First-principles data

VPdCuP2 (P-4m2) was studied in r2SCAN+rVV10, where its volume equals 16.0 A^3/atom.